| Compound | Symmetry | Functional | Remark | Energy of formation [eV per atom] |
|---|---|---|---|---|
| Zn4STe3 | Pmm2, No. 25 | SCAN | doubtful: it includes the strain energy of another functional's geometry | -0.56 |